Calculated properties

The 84 O atoms in amorphous Ga-Zn oxide (Ga:Zn = 1:2) (defect-free, quenched sample 5) was studied in r2SCAN meta-GGA (remark: not checked against measurements; a learned potential made the glass), where its SD over atoms of the O 1s chemical shift (initial state) equals 0.37 eV, its most negative O 1s core-level binding-energy shift from the average (initial-state approximation) equals -1.02 eV and its max. initial-state O 1s BE shift (vs. the mean of these O atoms) equals 0.82 eV.